Simulation summary

Hf2ZrO (Cc), (001) surface | RPBE | RPBE-calculated oxygen adsorption energy ΔE_O*: -3.22 eV